| Compound | Space group | Functional | Remark | E_f [eV atom⁻¹] |
|---|---|---|---|---|
| Ta2RhRu | P4/mmm | PBEsol | - | -0.35 |
| BaLuTe2 | P4/mmm | r²SCAN | - | -1.44 |
| Sn3ZrS7Te | P3m1 | optB86b-vdW | doubtful: it includes the strain energy of another functional's geometry | -0.73 |
| In2Ga2N3Sb | R3m | r²SCAN | - | 0.03 |